SrBr2O4 (Fddd, #70); r²SCAN; theoretical VBM–CBM gap 2.10 eV
double perovskite Sr2AlSbO6; HSE06; formation enthalpy -2.59 eV/atom
antiperovskite Mg3AsN (Pm-3m, #221); r²SCAN with spin-orbit coupling; bandgap computed using r2SCAN with SOC 2.02 eV
HfCu2P2 (P-3m1); r²SCAN; density 8.05 g/cc; decomposition energy (negative if stable) -65 meV/atom; cohesive energy per atom 4.92 eV/atom; DOS(E_F) 0.10 per eV per atom
NH3OF4 (P1), no spin; r²SCAN+rVV10; formation enthalpy -1.30 eV/atom
Hg3TiSe2F6 (P-3m1); r²SCAN+D4; formation enthalpy -2.09 eV/atom
HfNI (Pmmn, #59); rev-vdW-DF2; volume per atom 23.9 A^3/atom
LaICl2 (P21/m); r²SCAN+rVV10; density 4.73 g/cc; decomposition energy (negative if stable) -8 meV/atom; cohesive energy per atom 4.59 eV/atom
RbBa(CO3)F (P-6m2, #187); r²SCAN; formation enthalpy -2.56 eV/atom
K3Cu4Se4 (P-6m2, #187); r²SCAN+rVV10, from the optical spectrum; ħω_p (Drude) 2.61 eV
GaNbOCl5 (P-1, #2); the Bethe-Salpeter equation (on r²SCAN's bands); E_b^BSE (lowest singlet exciton) 1.921 eV; singlet–triplet energy gap ΔE_ST 516.4 meV
LiLa2Mg3 (P6_3/mmc, #194); anisotropic Eliashberg theory in PBEsol; superconducting transition temperature from anisotropic Eliashberg theory 4.6 K
SrCaAg2P2 (P-3m1, #164); HSE06; theoretical VBM–CBM gap 0.85 eV
Ca3Cu2S2F4 (R-3m, #166); optB86b-vdW; density 3.87 g/cc
La3O4Br (R-3m, #166); r²SCAN (remark: without LO-TO splitting); highest Γ-point phonon frequency 595 cm-1
wurtzite MgS (P63mc); r²SCAN+rVV10; electron DOS mass 0.28 m₀; smallest principal value of the conduction-band effective mass tensor 0.28 m₀; electron effective mass in the heaviest direction 0.29 m₀; interband spacing to the next-higher band at the electron band edge 1.28 eV; hole DOS mass 1.80 m₀; lowest hole effective mass in any crystal direction 0.57 m₀